Calculated properties

V_O + S near the interface of a-HfO₂ on a-In₂O₃, 5.4 angstroms inside the HfO₂ (amorphous) from interface 1
functional: HISS
remark: one site in one model; a metastable level in HSE06; the defect moves or rebonds away from this site; a nearby site is lower; a lower state of another sort isn't counted; includes a wider rearrangement of the stack; an unsure charge correction; its depth differs with its charge; the same calculation in HSE06 missed its lab check
thermodynamic charge-state transition energy (+5/+4) measured from the valence band top of amorphous In₂O₃: 1.46 eV